At the r2SCAN level, RbNF6 in R-3 shows a field gradient Vzz (Rb) of -2.96 ×10²¹ V/m², a field gradient's asymmetry (Rb) of 0.00, a quadrupole coupling size (Rb) of 9.57 MHz, a highest NQR line (Rb) of 4.78 MHz, a field gradient Vzz (N) of 0.00 ×10²¹ V/m² and a field gradient Vzz (F) of 38.4 ×10²¹ V/m². At the r2SCAN level, InZn2Y5 in I4/mcm, no. 140 shows a nearest neighbours (Zn–Zn) of 2.92 Å, a nearest neighbours (Y–Zn) of 3.02 Å and a nearest neighbours (Y–In) of 3.32 Å. At the r2SCAN+U+rVV10 level, In2CrF4 in P2/m shows a nearest neighbours (Cr–F) of 2.03 Å and a nearest neighbours (In–F) of 2.27 Å. At the r2SCAN level, BaRhIn6 in P4/mmm shows a reflectance (450 nm) of 60 %, a reflectance (550 nm) of 58 %, a reflectance (633 nm) of 57 % and a reflectance (650 nm) of 57 %.